Task: estimate the HSE06 result for a C atom (bonded to 4 Si at 1.88 to 1.90 Å; 6.4 Å into the 4H-SiC from the interface at the Si face (0001) of 4H-SiC) in a stack of SiO2 on the polar faces of 4H-SiC (model 2) (remark: one small model of the interface).
Answer: ground-state IAO charge of C -1.06 e